Ta2Cd (Fmmm) | HSE06 | calculated energy gap: 0.0 eV
BaO4 (C2/c) | optB86b-vdW (remark: doubtful: the average over energy may be far from the value at the Fermi level itself, and can even change the other way) | electronic density of states near the Fermi level (within about 0.2 eV): 1.198 states/eV per atom
NaAgGaAlO4 (C2) | PBEsol | hole conductivity effective mass (directional harmonic mean): 3.184 m₀ | relative energy vs. the I-4 ordering with 100% heteroatomic pairs: -2.837 meV/atom
Ba2CoAgN (P4/mmm) | PBEsol+DMFT | highest long-lived on-site d-electron moment in the paramagnetic (PM) phase: 1.088 μ_B | largest unscreened (instantaneous) d-shell local moment: 1.802 μ_B | mass enhancement factor: 2.811
TiS2, two-dimensional (2D) nanosheet, using the HfS2 cell parameters | rev-vdW-DF2 | EA: 5.9 eV
BaAu2P4 (Fddd), under 4 GPa | HSE06 | calculated smallest direct gap: 1.195 eV
TiMoReS6 (Cm), +3.6% uniaxial deformation along [100], cell otherwise fixed | rev-vdW-DF2 | electronic density of states near the Fermi level (within about 0.2 eV): 0.207 states/eV per atom | total energy per atom referenced to zero strain: 3.810 meV/atom | longitudinal stress in uniaxial tension (+) or compression (−): 1.993 GPa
NaTi2PbO6 (C2/c) | r²SCAN | E_form: -2.5 eV/atom
VRh (Pmma) | r²SCAN | volumetric mass density: 9.514 g cm⁻³ | average nearest-neighbor distance: 2.595 Å | lattice parameter a: 4.285 Å | cell parameter along the b axis: 2.709 Å | unit-cell edge length c: 4.627 Å | average V-site bond length (12 nearest neighbors): 2.670 Å
Hf5Se4 (I4/m) | r2SCAN-L | electronic density of states near the Fermi level (within about 0.2 eV): 0.452 states/eV per atom
TiCr5Ga2 (P-4m2) | r²SCAN | electronic density of states near the Fermi level (within about 0.2 eV): 0.682 states/eV per atom
IrCo6Ag5 (Cmmm) | PBEsol | min. optical phonon freq. at Γ (imag. as negative): 32.34 cm^-1